Calculated properties

K2CdSnBr6 (R3) | PET-MAD-S 1.6 (machine-learned potential) | volume: 34.6 Å³/atom
YScIrZn (F-43m) | r2SCAN | volume: 19.2 Å³/atom
ε-FeSi (P2_13), +3% equibiaxial strain in (001) | PET-MAD-S 1.6 (machine-learned potential) | volume: 11.1 Å³/atom
Ag2CdGeSe3Te (Cm), -0.8% equibiaxial strain in (010) | HSE06 | volume: 27.8 Å³/atom
Zr3Si4C7 (R3m) | SevenNet-0 (machine-learned potential) | volume: 12.9 Å³/atom
K2CaMgAs2 (P-4m2) | PET-OMat-S (machine-learned potential) | volume: 30.5 Å³/atom
HfTa3Ga4Sb4 (I4mm) | PET-MAD-S 1.6 (machine-learned potential) | volume: 19.7 Å³/atom
Fr5HBr4 (I4/m) | PET-MAD-S 1.6 (machine-learned potential) | volume: 46.7 Å³/atom